Computed values

PBEsol predicts that a neutral Ga-on-Ni antisite in Ca3Ni2Ga3 (space group P-1) (32-atom cell, from the pure elements) has a formation enthalpy of 0.14 eV. HSE06 gives a neutral Cs vacancy in monoclinic As2CsInMg (space group C2/m, monoclinic) (30-atom cell, μ_i = μ_i(pure element)) (remark: doubtful: it includes the strain energy of another functional's geometry) a formation enthalpy of 2.71 eV.